## amorphous HfO₂ surface with an OH density of 6.7 nm⁻², reaction HfCl4 → HfCl3* + Cl* at a full inhibitor layer of octylphosphonic acid (bound by OctPO3H2 + OH* → PC8H17O3* + H* + H2O; 5.0 per nm²), A = 1.19 nm², P = 10 Pa
transition-state theory on r²SCAN+rVV10 results
remark: not checked against measurements; from a constrained structure, not a true saddle; one patch of a glass that a learned potential made; the reference layer relaxed to a lower form; with estimated vibrations
log10 of the prefactor of the reaction from the adsorbed state in s⁻¹ at 250 °C: 11.0
decadic logarithm of the rate coefficient in s⁻¹ for reaction out of the adsorbed state at 250 °C: -19.8